DFT results

At the transition-state theory on rev-vdW-DF2//r2SCAN+rVV10 level, H2 adsorbed on amorphous MoO3 with 4.1 OH per nm² (a model of molybdenum's native oxide), carrying the product of O-H* + MoO2(acac)2 → O-MoO2(acac)* + Hacac (lateral cell area: 1.46 nm²) (remark: not checked against measurements; one patch of a glass that a learned potential made; the precursor's own reaction is doubtful) shows a lg(k_des/s⁻¹), molecular desorption, T = 150 °C of 12.3, a lg(k_des/s⁻¹), molecular desorption, T = 250 °C of 12.3, a lg(k_des/s⁻¹), molecular desorption, T = 350 °C of 12.3 and a lg(k_des/s⁻¹), molecular desorption, T = 450 °C of 12.3. At the transition-state theory on HSE06-D3(BJ)//r2SCAN+rVV10 level, tetrakis(dimethylamido)hafnium adsorbed on a full inhibitor layer of 1-octanethiol (bound by OctSH + OH* → C8H17S* + H2O; 4.2 per nm²) on amorphous HfO2 with 6.7 OH per nm² (1.19 nm² cell) (remark: not checked against measurements; one patch of a glass that a learned potential made; with estimated vibrations) shows a lg(k_des/s⁻¹), molecular desorption, T = 150 °C of 12.7. At the transition-state theory on rev-vdW-DF2//r2SCAN+rVV10 level, dicobalt hexacarbonyl tert-butylacetylene adsorbed on a full inhibitor layer of (dimethylamino)trimethylsilane (bound by SiMe3(NMe2) + H* → SiC3H9* + C2H7N; 0.7 per nm²) on methylated amorphous SiO2 (a model of SiOCH), with 2.8 Si-CH3 and 1.4 OH per nm² (1.45 nm² cell) (remark: not checked against measurements; one patch of a glass that a learned potential made; the slab may have a lower form; with estimated vibrations) shows a lg(k_des/s⁻¹), molecular desorption, T = 150 °C of 12.6. At the transition-state theory on rev-vdW-DF2//r2SCAN+rVV10 level, MoCl5 adsorbed on a full inhibitor layer of HCOOH (bound by HCOOH → CHO2* + ½ H2; 7.4 per nm²) on W(110) (clean surface) (lateral cell area: 1.48 nm²) (remark: not checked against measurements; with estimated vibrations) shows a lg(k_des/s⁻¹), molecular desorption, T = 250 °C of 3.2, a lg(k_des/s⁻¹), molecular desorption, T = 400 °C of 6.7 and a lg(k_des/s⁻¹), molecular desorption, T = 550 °C of 8.8. At the transition-state theory on optB88-vdW//r2SCAN+rVV10 level, tricarbonyl(trimethylenemethane)ruthenium adsorbed on a full inhibitor layer of octylphosphonic acid (bound by OctPO3H2 → PC8H18O3* + ½ H2; 5.0 per nm²), less one molecule per cell, on pristine (100) surface of TiN (lateral cell area: 1.78 nm²) (remark: not checked against measurements; its electronic state is in doubt; with estimated vibrations) shows a lg(k_des/s⁻¹), molecular desorption, T = 150 °C of 10.9, a lg(k_des/s⁻¹), molecular desorption, T = 250 °C of 12.2 and a lg(k_des/s⁻¹), molecular desorption, T = 350 °C of 13.0. According to transition-state theory on optB88-vdW//r2SCAN+rVV10, SiH3(NSi2H6) adsorbed on a full inhibitor layer of aniline (bound by aniline → C6H6N* + ½ H2; 5.4 per nm²), less one molecule per cell, on Cu(111) (clean surface) (lateral cell area: 1.48 nm²) (remark: not checked against measurements; with estimated vibrations) has a lg(k_des/s⁻¹), molecular desorption, T = 150 °C of 11.3, a lg(k_des/s⁻¹), molecular desorption, T = 250 °C of 12.3 and a lg(k_des/s⁻¹), molecular desorption, T = 350 °C of 12.9. At the transition-state theory on optB88-vdW//r2SCAN+rVV10 level, tricarbonyl(trimethylenemethane)ruthenium adsorbed on a full inhibitor layer of butanethiol (bound by BuSH → C4H9S* + ½ H2; 5.0 per nm²), less one molecule per cell, on molybdenum (110) surface with an ordered (2×1) oxygen adlayer in three-fold hollows at half-monolayer coverage (lateral cell area: 1.82 nm²) (remark: not checked against measurements; the reference layer relaxed to a lower form; with estimated vibrations) shows a lg(k_des/s⁻¹), molecular desorption, T = 150 °C of 11.4 and a lg(k_des/s⁻¹), molecular desorption, T = 250 °C of 12.6. According to transition-state theory on r2SCAN+rVV10, tetrakis(dimethylamido)hafnium adsorbed on a full inhibitor layer of butylsilane (bound by SiH3(nBu) → SiC4H10* + H2; 6.3 per nm²) on Ru(0001) (clean surface) (lateral cell area: 1.57 nm²) (remark: not checked against measurements; the reference layer relaxed to a lower form; with estimated vibrations) has a lg(k_des/s⁻¹), molecular desorption, T = 150 °C of 12.5. According to transition-state theory on rev-vdW-DF2//r2SCAN+rVV10, Si3H8 adsorbed on Si0.5Ge0.5(100)-(2×1), with one H on each dimer atom (1.22 nm² cell) (remark: not checked against measurements; one random arrangement of the alloy) has a lg(k_des/s⁻¹), molecular desorption, T = 150 °C of 12.9. At the transition-state theory on ωB97M-V//r2SCAN+rVV10 level, isopropoxodimethylaluminium adsorbed on a full inhibitor layer of (dimethylamino)trimethylsilane (bound by SiMe3(NMe2) + H* → SiC3H9* + C2H7N; 2.7 per nm²) on OH-terminated amorphous Al2O3 (7.2 OH nm⁻²) (lateral cell area: 1.11 nm²) (remark: not checked against measurements; one patch of a glass that a learned potential made; the slab has a lower form; with estimated vibrations) shows a lg(k_des/s⁻¹), molecular desorption, T = 150 °C of 4.9, a lg(k_des/s⁻¹), molecular desorption, T = 250 °C of 8.1 and a lg(k_des/s⁻¹), molecular desorption, T = 350 °C of 10.3. According to transition-state theory on rev-vdW-DF2//r2SCAN+rVV10, bis(N,N'-diisopropylacetamidinato)manganese adsorbed on amorphous Si3N4 with 4.3 NH2 and 4.3 NH per 100 Å² of surface (lateral cell area: 2.33 nm²) (remark: not checked against measurements; one patch of a glass that a learned potential made; the adsorbed molecule has a nearly broken bond; the slab has a lower form) has a lg(k_des/s⁻¹), molecular desorption, T = 150 °C of 11.2.